Calculated properties

- BiCrO<sub>3</sub> [R3c]: r2SCAN+U electrons per atom (filled shells, Bi 6s) 1.8, band centre from the valence band top (filled shells, Bi 6s) -8.83 eV, electrons per atom (filled shells, Bi 6p) 1.3, band centre from the valence band top (filled shells, Bi 6p) -4.23 eV, electrons per atom (filled shells, Cr 3d) 4.1, band centre from the valence band top (filled shells, Cr 3d) -2.36 eV
- NaTl<sub>2</sub>U<sub>3</sub>Se<sub>8</sub> [R3m]: r2SCAN+rVV10 electrons per atom (filled shells, Se 4p) 4.4, band centre from the Fermi level (filled shells, Se 4p) -2.39 eV
- MnCoNiIn [F-43m]: r2SCAN meta-GGA electrons per atom (filled shells, In 5s) 1.3, band centre from the Fermi level (filled shells, In 5s) -6.73 eV, electrons per atom (filled shells, In 5p) 2.8, band centre from the Fermi level (filled shells, In 5p) -3.47 eV
- Cs<sub>2</sub>RbP<sub>2</sub> [C2/c]: r2SCAN+rVV10 electrons per atom (filled shells, Cs 5p) 5.9, band centre from the Fermi level (filled shells, Cs 5p) -10.14 eV, electrons per atom (filled shells, Rb 4p) 6.0, band centre from the Fermi level (filled shells, Rb 4p) -13.19 eV, electrons per atom (filled shells, P 3p) 4.2, band centre from the Fermi level (filled shells, P 3p) -2.27 eV
- LaAg<sub>6</sub>F<sub>12</sub> [R-3]: r2SCAN meta-GGA electrons per atom (filled shells, Ag 4d) 9.6, band centre from the valence band top (filled shells, Ag 4d) -1.87 eV, electrons per atom (filled shells, La 5d) 0.9, band centre from the valence band top (filled shells, La 5d) -4.30 eV, electrons per atom (filled shells, La 4f) 0.2, band centre from the valence band top (filled shells, La 4f) -3.34 eV
- Y<sub>3</sub>Pt<sub>2</sub>Si<sub>3</sub> [Cmcm]: r2SCAN meta-GGA electrons per atom (filled shells, Y 4d) 2.1, band centre from the Fermi level (filled shells, Y 4d) -2.83 eV, electrons per atom (filled shells, Pt 5d) 8.9, band centre from the Fermi level (filled shells, Pt 5d) -4.09 eV, electrons per atom (filled shells, Si 3p) 3.0, band centre from the Fermi level (filled shells, Si 3p) -3.21 eV
- Ti3CoZn2 [P4/mmm]: r2SCAN meta-GGA electrons per atom (filled shells, Ti 3d) 3.1, band centre from the Fermi level (filled shells, Ti 3d) -1.60 eV, electrons per atom (filled shells, Co 3d) 7.8, band centre from the Fermi level (filled shells, Co 3d) -2.41 eV, electrons per atom (filled shells, Zn 3d) 9.9, band centre from the Fermi level (filled shells, Zn 3d) -7.27 eV
- La<sub>2</sub>AgSe [Cmcm]: r2SCAN+rVV10 electrons per atom (filled shells, La 5d) 2.2, band centre from the Fermi level (filled shells, La 5d) -2.26 eV, electrons per atom (filled shells, La 4f) 0.1, band centre from the Fermi level (filled shells, La 4f) -2.18 eV, electrons per atom (filled shells, Ag 4d) 9.7, band centre from the Fermi level (filled shells, Ag 4d) -5.24 eV
- MoO(AsF<sub>6</sub>)F<sub>3</sub> [P2<sub>1</sub>/c]: r2SCAN+rVV10 electrons per atom (filled shells, Mo 4d) 3.1, band centre from the valence band top (filled shells, Mo 4d) -3.81 eV, electrons per atom (filled shells, As 4s) 0.6, band centre from the valence band top (filled shells, As 4s) -8.68 eV, electrons per atom (filled shells, As 4p) 0.9, band centre from the valence band top (filled shells, As 4p) -4.84 eV
- Au<sub>2</sub>InSn<sub>2</sub> [P2<sub>1</sub>/m]: r2SCAN meta-GGA electrons per atom (filled shells, Au 5d) 9.6, band centre from the Fermi level (filled shells, Au 5d) -5.14 eV, electrons per atom (filled shells, In 5s) 1.4, band centre from the Fermi level (filled shells, In 5s) -5.18 eV, electrons per atom (filled shells, In 5p) 2.0, band centre from the Fermi level (filled shells, In 5p) -3.76 eV
- PrCuSn2 [Cmcm]: r2SCAN meta-GGA electrons per atom (filled shells, Sn 5p) 2.9, band centre from the Fermi level (filled shells, Sn 5p) -3.33 eV
- Pd12PtIn3 [P4/mmm]: r2SCAN meta-GGA electrons per atom (filled shells, Pd 4d) 9.3, band centre from the Fermi level (filled shells, Pd 4d) -2.51 eV, electrons per atom (filled shells, Pt 5d) 9.0, band centre from the Fermi level (filled shells, Pt 5d) -2.69 eV, electrons per atom (filled shells, In 5s) 1.1, band centre from the Fermi level (filled shells, In 5s) -6.11 eV